Simulation summary

When an In atom (bonded to 5 O; 2.47 Å from the defect) at interstitial H (charge -1; as a hydroxyl; nearest metals In at 2.3 Å, Zn at 2.4 Å, In at 2.5 Å, In at 2.7 Å and In at 2.9 Å) in amorphous In-Ga-Zn-O (In:Ga:Zn = 10:1:1) is calculated with DFT-r2SCAN (remark: not checked against measurements; a learned potential made the glass; it may ionize in a larger cell; metals trap two of the electrons, and in HSE06 such forms are almost never as stable as charge +1; includes a lasting rearrangement of the glass; without the cell's charged background, about 0.2 eV higher per unit of positive charge; with the core hole its sign may differ), the initial-state In 1s binding-energy shift (relative to its element's mean in the defect-free film) is 0.08 eV and the initial-state In 1s binding-energy shift (relative to the same atom without the defect) is 0.16 eV.

We ran optB88-vdW//rev-vdW-DF2 on AlH(CH$_3$)$_2$* dissociation to Al(CH$_3$)$_2$* and H* on the Al/Ni-terminated NiAl(110) surface with 22.4 preadsorbed Ni atoms per nm² (supercell area of 0.94 nm²) (remark: the same calculation in rev-vdW-DF2 missed its lab check on clean surfaces' barriers) and found that its energy of the transition state relative to the gas-phase reactant is -2.57 eV and its energy of the transition state less that on the clean surface, both relative to the gas is -0.92 eV.